Compound	Symmetry	Case	Theory	Result
Cs2NiAs2 (100)	Cmcm	NM calculation	r2SCAN	surface energy per unit area 0.32 J m-2
AcMnN2	Cmce	-	r2SCAN	net spin moment 0.00 μB/atom
CuCo2Se3	R3m	no spin	r2SCAN+rVV10	density ρ 7.21 g/cm3; E_coh 3.85 eV per atom; N(EF) 0.442 per eV per atom
Ta2O5(CO2)	P-1	-	r2SCAN+rVV10	E_f -2.57 eV per atom
BiPa2S6	P-1	(1-20) surface	r2SCAN+rVV10	surface energy per unit area 0.61 J m-2
Hf3Cr3Si3H2 (102)	Pmmn	-	r2SCAN	surface energy per unit area 1.62 J m-2
Ni2Pd3Au	P4mm	-	r2SCAN	calculated band gap 0.00 eV
ZnCoFe2V2O10	Pmn2_1	-	r2SCAN+U	bulk elastic modulus 117 GPa